Simulation summary

| crystal | symmetry | system | method | result |
|---|---|---|---|---|
| cubic GaNSc3 | #221 | (210) surface | r2SCAN+rVV10 | E_vac − EF 3.4 eV |
| orthorhombic MgO3Sn2 | #62 | - | HSE06 | computed Eg (direct) 2.04 eV; computed energy gap including spin-orbit interaction 1.61 eV |
| cubic Cr2Hf | #227 | no spin | r²SCAN | bulk modulus K 202 GPa |
| Cu3BSe4 | I-42m | - | r2SCAN+rVV10 | ΔHf -0.2 eV per atom |
| tetragonal As4CdSn2Zn | #82 | - | r2SCAN+rVV10 | equilibrium crystal shape (ECS) elongation 1.05; flatness of the equilibrium crystal habit 1; largest {hkl} Wulff area fraction 27 %; surface energy weighted by Wulff facet area fractions 0.76 J/m^2; formation energy E_f of 5 nm NPs -0.052 eV per atom; ECS sphericity 0.97 |
| monoclinic O5SeY2 | #14 | (100) surface | r²SCAN | E_vac − E_VBM 6.5 eV |
| triclinic Nb6O29Sr14 | #1 | - | HSE06 | computed band-gap energy 5.2 eV |
| orthorhombic MgO2Zn | #33 | - | r2SCAN+rVV10 | magnetic moment per atom 0.0 Bohr magnetons per atom |
| Mo5C2 | C2/c | interstitial Ne | r²SCAN | Eb of one added Ne atom -6.36 eV; excess volume of the cell with one added Ne atom over the pristine cell 12.1 Å^3; change in the cell's net magnetic moment due to a single neon interstitial 0.00 μ_B |
| orthorhombic S3Sb4Se3 | #26 | - | an optimally tuned hybrid (PBE-based) | tuned fraction of short-range exact exchange 19.6 %; spatial spread of the Wannier orbital on which the hybrid functional is tuned 2.97 Å² |
| tetragonal GaO3Si | #88 | (110) surface | r²SCAN | E_vac − E_VBM 5.9 eV |
| monoclinic Ge4STe3 | #13 | (121) surface | r2SCAN+rVV10 | specific surface energy 0.4 J/m^2 |
| tetragonal InKTe2 | #140 | neutral indium vacancy (V_In), In-rich | r²SCAN | ΔEf 3.4 eV |
| CeAu2Al2 | P4/nmm | (111) surface | r²SCAN | specific surface energy 1.3 J/m^2 |
| Pb7Ni8ZrI8O48 | C2 | - | HSE06 | ρ_calc 6.56 g/cm3; decomposition energy (negative if stable) 5 meV per atom |
| orthorhombic Mg11Mn2O13 | #71 | - | HSE06 | magnetic moment per atom 0.0 Bohr magnetons per atom |